Calculated properties

Formula & Symmetry & Method & Remark & Direct absorption edge (α = 1 μm⁻¹) [eV] & Calculated absorption onset relative to the band gap [eV] & Direct absorption edge (α = 10 μm⁻¹) [eV] & Direct contribution to the absorption coefficient at 589 nm [per μm] & Ideal solar cell efficiency η (thickness L = 0.5 μm, direct absorption) [%] \\
\hline
Ag2UW2O10 & Pnma & r2SCAN shifted to the HSE06 gap & - & 2.81 & 0.09 & 3.60 & 0.00 & 6.5 \\
TiMn3P6Te2O24 & No. 146 & r2SCAN+U shifted to the HSE06 gap & - & 2.91 & 0.06 & 3.47 & 0.00 & 5.0 \\
AgInF4 & C2/c & r2SCAN shifted to the HSE06 gap & - & 3.63 & 0.66 & 6.57 & 0.00 & 1.3 \\
CoTlSbCl6 & No. 149 & r2SCAN+U+rVV10 shifted to the HSE06 gap & - & 3.42 & 0.21 & 4.47 & 0.00 & 1.1 \\
C10H7BrClNO & No. 2 & r2SCAN+rVV10 shifted to the HSE06 gap & - & 3.48 & 0.04 & 3.55 & 0.00 & 1.3 \\
ThLi2Cs2Se4 & No. 12 & r2SCAN+rVV10 shifted to the HSE06 gap & - & 3.25 & 0.50 & 3.89 & 0.00 & 2.6 \\
CrSrTlF6 & No. 74 & r2SCAN+U shifted to the HSE06 gap & - & 5.15 & 0.74 & 7.29 & 0.00 & 0.0 \\
MnMgPbCl6 & No. 163 & r2SCAN+U+rVV10 shifted to the HSE06 gap & - & 4.78 & 0.07 & 4.98 & 0.00 & 0.0 \\
C2H6BiN9OS & No. 2 & r2SCAN+rVV10 shifted to the HSE06 gap & - & 3.88 & 0.15 & 4.24 & 0.00 & 0.1 \\
SmNbO4 & C2/c & r2SCAN shifted to the HSE06 gap & 4f levels left out & 5.37 & 0.12 & 5.73 & 0.00 & 0.0 \\
C8H5ClO3 & P21/c & r2SCAN+rVV10 shifted to the HSE06 gap & - & 3.26 & 0.01 & 3.32 & 0.00 & 2.5 \\
silver tetraiodozincate (Ag2ZnI4) & No. 121 & r2SCAN+rVV10 shifted to the HSE06 gap & - & 3.21 & 0.04 & 4.22 & 0.00 & 2.6 \\